Formula  Case  Method  Remark  Result
reaction Si3H8* → SiH3SiH2SiH2* + H* on Si-terminated PtSi(011) (axes b < a < c) precovered with 3.8 CH2CHCH2 per nm²  periodic surface cell of 1.58 square nanometres  r²SCAN+rVV10//rev-vdW-DF2  the same calculation in rev-vdW-DF2 missed its lab check on clean surfaces' barriers; the saddle has no imaginary mode on a rigid slab  activation barrier relative to the adsorbed reactant 0.71 eV; reverse activation barrier from the separately adsorbed products 1.27 eV; E_TS − E(gas-phase reactant) 0.22 eV
reaction CpH* → (Cp)* + H* on Si-terminated HfSi(210) (axes b < c < a)  -  optB88-vdW//rev-vdW-DF2  the same calculation in rev-vdW-DF2 missed its lab check; the saddle is mainly another motion than the bond's breaking  activation barrier relative to the adsorbed reactant 0.36 eV; E_TS − E(gas-phase reactant) -0.76 eV
elementary step Al(CH3)ClI* → AlClI* + CH3* over Al/Cu-terminated CuAl2(101) (θ phase)  -  rev-vdW-DF2  this method missed its lab check  activation barrier relative to the adsorbed reactant 0.56 eV; E_TS − E(gas-phase reactant) -1.01 eV
HCOOH* → COOH* + H* on Cp-precovered Rh(211) (1.7 Cp/nm²)  periodic surface cell of 1.78 square nanometres  optB88-vdW//rev-vdW-DF2  the same calculation in rev-vdW-DF2 missed its lab check on clean surfaces' barriers; the barrier may be too high, as the path starts above the reactants' lowest state; the layer rearranges into a higher form than its reference, and a lower one may exist; the search may have missed a lower arrangement of the layer; the saddle is mainly another motion than the bond's breaking  activation barrier relative to the adsorbed reactant 0.52 eV; reverse activation barrier from the separately adsorbed products 1.17 eV
SiH3CH3* → CH3* + SiH3* step on Si-terminated tetragonal-phase MoSi2(112) at a PF3 pre-coverage of 4.0 nm⁻²  periodic surface cell of 1.24 square nanometres  rev-vdW-DF2  this method missed its lab check on clean surfaces' barriers; the surface itself rearranges; the layer rearranges into a lower form than its reference; the layer has a lower arrangement that the search missed; counts from the reactant's rearranged layer; the top may be too high, as its layer is in a higher form than the reactant's; the search may have missed a lower arrangement of the layer; only an estimate, as no saddle converged  activation barrier relative to the adsorbed reactant 2.09 eV
the reaction Mo((CH3)3CN)2(N(CH3)2)2* → Mo((CH3)3CN)2(N(CH3)2)* + N(CH3)2* on Mo(321) precovered with 5.4 Al per nm²  1.67 nm² cell  rev-vdW-DF2  this method missed its lab check on clean surfaces' barriers  activation barrier relative to the adsorbed reactant 0.11 eV; E_TS − E(gas-phase reactant) -2.86 eV; transition-state energy relative to that on the clean surface, both referenced to the gas phase 1.57 eV
reaction NiCp2* → Ni(cyclo[CCHCHCHCH])(Cp)* + H* on Ni/Si-terminated NiSi(111) precovered with 3.9 I per nm²  periodic surface cell of 1.54 square nanometres  optB88-vdW//rev-vdW-DF2  the same calculation in rev-vdW-DF2 missed its lab check on clean surfaces' barriers  activation barrier relative to the adsorbed reactant 0.96 eV; transition-state energy relative to that on the clean surface, both referenced to the gas phase 0.38 eV
reaction Ni(CH2CHCH2)* → Ni* + CH2CHCH2* on Si-terminated NiSi2(111) precovered with 15.6 Ni per nm²  periodic surface cell of 1.15 square nanometres  r²SCAN+rVV10//rev-vdW-DF2  the same calculation in rev-vdW-DF2 missed its lab check on clean surfaces' barriers; the saddle has no imaginary mode on a rigid slab; DFT didn't follow the whole path  activation barrier relative to the adsorbed reactant 1.18 eV; reverse activation barrier from the separately adsorbed products 0.59 eV
HCOOH(ads) → HCOO(ads) + H(ads) on Ir(211) at a CH2CHCH2 precoverage of 1.8 nm⁻²  periodic surface cell of 1.09 square nanometres  optB88-vdW//rev-vdW-DF2  the same calculation in rev-vdW-DF2 missed its lab check on clean surfaces' barriers; the barrier may be too low, as DFT didn't follow the whole path  activation barrier relative to the adsorbed reactant 0.25 eV; reverse activation barrier from the separately adsorbed products 1.41 eV; transition-state energy relative to that on the clean surface, both referenced to the gas phase 0.03 eV
CH2CH2N(CH2)CH2(ads) → CH2CHN(CH2)CH2(ads) + H(ads) on Al-terminated Ni2Al3(10-11)  -  optB88-vdW//rev-vdW-DF2  the same calculation in rev-vdW-DF2 missed its lab check  activation barrier relative to the adsorbed reactant 1.01 eV
reaction Ru(C2H5)Cp(CO)2* → Ru(CH3CH)Cp(CO)2* + H* on CO-precovered Ru(10-15) (8.9 nm⁻²)  periodic surface cell of 1.69 square nanometres  rev-vdW-DF2  this method missed its lab check on clean surfaces' barriers  activation barrier relative to the adsorbed reactant 0.12 eV
SiH2F* → SiHF* + H* on Co/Si-terminated CoSi2(110)  -  RPBE//rev-vdW-DF2  the top lies below the separated reactants or products  activation barrier relative to the adsorbed reactant 0.12 eV